Calculated properties

Formula; Space group; Case; Theory; Density of states N(E) averaged over approximately EF ± 0.2 eV [states/eV per atom]
Ge4 Ni1 Ru1; R-3m; +3% biaxial strain in the (11-20) plane; r2SCAN meta-GGA; 0.456